Simulation summary

When a surface Hf atom (bonded to 6 O, and to Se of the adsorbate; 1.8 Å below the adsorbate-free surface's top heavy atom) beside intact adsorbed H2Se on hydroxylated monoclinic HfO2(-111), with 2.3 terminal OH and 2.3 bridging OH per nm² (coverage 0.76 per nm²) is calculated with HSE06 ΔSCF on r2SCAN+rVV10 geometries (remark: its lab check passed, but had no case like this; at best metastable, as a reacted form is lower; less sure for a transition metal in a compound), the core-level Hf 4f7/2 binding-energy shift (relative to the substrate's own line) is 0.14 eV.